Computed values

| crystal | space group | method | result |
|---|---|---|---|
| ScNiPb | P-62m | DFT-r2SCAN | mean Bader atomic volume of scandium 11.8 Å3; mean Bader atomic volume of nickel 18.3 Å3; mean Bader atomic volume of lead 25.4 Å3 |
| Ag2MgAlS4 | I-4 | DFT-r2SCAN | mean Bader atomic volume of silver 21.5 Å3; mean Bader atomic volume of magnesium 6.4 Å3; mean Bader atomic volume of aluminum 5.2 Å3; mean Bader atomic volume of sulfur 30.6 Å3 |
| Rb3LiZn2F9 | P-3m1 | DFT-r2SCAN | mean Bader atomic volume of rubidium 21.3 Å3; mean Bader atomic volume of lithium 3.3 Å3; mean Bader atomic volume of zinc 8.0 Å3; mean Bader atomic volume of fluorine 13.5 Å3 |
| ordered HgSe0.75S0.25 | Pmn21 | r2SCAN+rVV10 | mean Bader atomic volume of mercury 26.7 Å3; mean Bader atomic volume of selenium 30.6 Å3; mean Bader atomic volume of sulfur 26.4 Å3 |
| Hf4GaC3 | P63/mmc | DFT-r2SCAN | mean Bader atomic volume of hafnium 12.3 Å3; mean Bader atomic volume of gallium 23.9 Å3; mean Bader atomic volume of carbon 14.0 Å3 |
| Rb2CuCoF6 | Cmmm | r2SCAN+U | mean Bader atomic volume of rubidium 21.7 Å3; mean Bader atomic volume of copper 9.1 Å3; mean Bader atomic volume of cobalt 9.0 Å3; mean Bader atomic volume of fluorine 13.1 Å3 |
| LaRuBN | P4/nmm | DFT-r2SCAN | mean Bader atomic volume of lanthanum 18.9 Å3; mean Bader atomic volume of ruthenium 16.1 Å3; mean Bader atomic volume of boron 6.2 Å3; mean Bader atomic volume of nitrogen 14.8 Å3 |
| La2Pd3PtIn2 | P3m1 | DFT-r2SCAN | mean Bader atomic volume of lanthanum 21.6 Å3; mean Bader atomic volume of palladium 22.0 Å3; mean Bader atomic volume of platinum 25.5 Å3; mean Bader atomic volume of indium 20.9 Å3 |
| RbNa(SH)2 | I4/m | DFT-r2SCAN | mean Bader atomic volume of rubidium 28.4 Å3; mean Bader atomic volume of sodium 10.4 Å3; mean Bader atomic volume of hydrogen 7.1 Å3; mean Bader atomic volume of sulfur 37.0 Å3 |
| SrMnPu2N4 | Cmcm | DFT-r2SCAN | mean Bader atomic volume of strontium 18.0 Å3; mean Bader atomic volume of manganese 10.2 Å3; mean Bader atomic volume of plutonium 17.1 Å3; mean Bader atomic volume of nitrogen 14.8 Å3 |
| SiO2 | C2/c | DFT-r2SCAN | mean Bader atomic volume of silicon 2.7 Å3; mean Bader atomic volume of oxygen 19.1 Å3 |
| YPtZn | Pnma | DFT-r2SCAN | mean Bader atomic volume of yttrium 15.0 Å3; mean Bader atomic volume of platinum 27.6 Å3; mean Bader atomic volume of zinc 15.5 Å3 |